Formula & Symmetry & Case & Method & Remark & Isotropic ¹⁷⁷Hf hyperfine coupling a [MHz] & Axial ¹⁷⁷Hf hyperfine coupling b (A∥ = a + 2b) [MHz] \\
\hline
monoclinic HfO2 & P21/c & vacancy of Hf, charge -1, spin 1/2, about C1 symmetry, nucleus: Hf with 7 O at 2.05 to 2.24 Å, 5.77 Å from the atom with the most spin & DD-PBE0 on HSE06 geometries & the state is in doubt; the isotropic part lacks core polarization & 1.14 & 0.10 \\